Simulation summary

compound; system; functional; remark; result
bare W(110); "tricarbonyl(trimethylenemethane)ruthenium adsorbed on a full inhibitor layer of aniline (bound by aniline → C6H6N* + ½ H2; 2.7 per nm²), less one molecule per cell,, 1.48 nm² cell, gas at 10 Pa"; transition-state theory on rev-vdW-DF2//r2SCAN+rVV10; "not checked against measurements; with estimated vibrations"; log10 θeq of the intact molecule at 250 °C, neglecting reactions 0.0
amorphous SiO2 with 4.1 OH/nm²; "SiH2I2 adsorbed on a full inhibitor layer of (dimethylamino)trimethylsilane (bound by SiMe3(NMe2) + H* → SiC3H9* + C2H7N; 2.8 per nm²), less one molecule per cell,, 1.45 nm² cell, gas at 10 Pa"; transition-state theory on r2SCAN+rVV10; "not checked against measurements; one patch of a glass that a learned potential made; the slab has a lower form; with estimated vibrations"; log10 θeq of the intact molecule at 400 °C, neglecting reactions -10.0
clean, unfunctionalized surface of amorphous HfO2; bis(ethylbenzene)molybdenum adsorbed, 1.19 nm² cell, gas at 10 Pa; transition-state theory on HSE06-D3(BJ)//r2SCAN+rVV10; "not checked against measurements; crowded by its periodic images; one patch of a glass that a learned potential made"; log10 θeq of the intact molecule at 250 °C, neglecting reactions 0.0
bare TiN(100); "Mo(CO)6 adsorbed on a full inhibitor layer of acetylacetone (enol) (bound by Hacac → C5H7O2* + ½ H2; 3.4 per nm²), less one molecule per cell,, 1.78 nm² cell, gas at 10 Pa"; transition-state theory on rev-vdW-DF2//r2SCAN+rVV10; "not checked against measurements; with estimated vibrations"; log10 θeq of the intact molecule at 250 °C, neglecting reactions -10.9
bare cubic TaN(100), distorted; "pentakis(dimethylamido)tantalum adsorbed on a full inhibitor layer of bis(dimethylamino)dimethylsilane (bound by SiMe2(NMe2)2 → SiC4H12N* + C2H6N*; 1.3 per nm²), less one molecule per cell,, 1.54 nm² cell, gas at 10 Pa"; transition-state theory on rev-vdW-DF2//r2SCAN+rVV10; "not checked against measurements; its electronic state is in doubt; the ideal slab's distortion is peculiar to this cell; with estimated vibrations"; log10 θeq of the intact molecule at 250 °C, neglecting reactions -5.2
clean (111) surface of copper; "bis(cyclopentadienyl)dimethylhafnium adsorbed on a full inhibitor layer of butanethiol (bound by BuSH → C4H9S* + ½ H2; 6.1 per nm²), less one molecule per cell,, 1.48 nm² cell, gas at 10 Pa"; transition-state theory on r2SCAN+rVV10; "not checked against measurements; with estimated vibrations"; log10 θeq of the intact molecule at 250 °C, neglecting reactions -8.7
native oxide of molybdenum, modeled as amorphous MoO3 with 4.1 OH per nm²; "tricarbonyl(trimethylenemethane)ruthenium adsorbed on a full inhibitor layer of pyridine (bound by pyridine → C5H4N* + H*; 2.0 per nm²), 1.46 nm² cell, gas at 10 Pa"; transition-state theory on rev-vdW-DF2//r2SCAN+rVV10; "not checked against measurements; a structure isn't fully relaxed; one patch of a glass that a learned potential made; with estimated vibrations"; log10 θeq of the intact molecule at 250 °C, neglecting reactions -7.3
amorphous Si3N4 with 4.3 NH2 and 4.3 NH per nm²; "(cyclopentadienyl)tris(dimethylamido)hafnium adsorbed on a full inhibitor layer of octylphosphonic acid (bound by OctPO3H2 + NH2* → PC8H18O3* + NH3; 4.3 per nm²), less one molecule per cell,, 1.16 nm² cell, gas at 10 Pa"; transition-state theory on r2SCAN+rVV10; "not checked against measurements; one patch of a glass that a learned potential made; the reference layer relaxed to a lower form; the slab has a lower form; with estimated vibrations"; log10 θeq of the intact molecule at 250 °C, neglecting reactions -9.1
native oxide of tungsten, modeled as amorphous WO3 with 4.1 OH per nm²; "MoCl5 adsorbed on a full inhibitor layer of trimethoxy(propyl)silane (bound by Si(nPr)(OMe)3 + H* → SiC5H13O2* + CH4O; 2.0 per nm²), less one molecule per cell,, 1.46 nm² cell, gas at 10 Pa"; transition-state theory on r2SCAN+rVV10; "not checked against measurements; one patch of a glass that a learned potential made; with estimated vibrations"; log10 θeq of the intact molecule at 400 °C, neglecting reactions -6.9
clean CoSi2(111) terminated by a Si-Co-Si trilayer; "tricarbonyl(trimethylenemethane)ruthenium adsorbed on a full inhibitor layer of (dimethylamino)trimethylsilane (bound by SiMe3(NMe2) → SiC5H14N* + H*; 2.7 per nm²), less one molecule per cell,, 1.10 nm² cell, gas at 10 Pa"; transition-state theory on rev-vdW-DF2//r2SCAN+rVV10; "not checked against measurements; with estimated vibrations"; log10 θeq of the intact molecule at 250 °C, neglecting reactions -8.2
bare Ru(0001); "tetrakis(dimethylamido)hafnium adsorbed on a full inhibitor layer of octylphosphonic acid (bound by OctPO3H2 → PC8H18O3* + ½ H2; 5.7 per nm²), 1.57 nm² cell, gas at 10 Pa"; transition-state theory on r2SCAN+rVV10; "not checked against measurements; with estimated vibrations"; log10 θeq of the intact molecule at 250 °C, neglecting reactions -10.6
amorphous Al2O3 with 7.2 OH/nm²; "HfCl4 adsorbed on a full inhibitor layer of bis(dimethylamino)dimethylsilane (bound by SiMe2(NMe2)2 + H* → SiC4H12N* + C2H7N; 1.8 per nm²), 1.11 nm² cell, gas at 10 Pa"; transition-state theory on rev-vdW-DF2//r2SCAN+rVV10; "not checked against measurements; one patch of a glass that a learned potential made; the slab has a lower form; with estimated vibrations"; log10 θeq of the intact molecule at 250 °C, neglecting reactions -4.1
bare Co(0001); "dicarbonyl(cyclopentadienyl)cobalt adsorbed on a full inhibitor layer of butanethiol (bound by BuSH → C4H9S* + ½ H2; 6.1 per nm²), 1.47 nm² cell, gas at 10 Pa"; transition-state theory on r2SCAN+rVV10; "not checked against measurements; with estimated vibrations"; log10 θeq of the intact molecule at 250 °C, neglecting reactions -10.6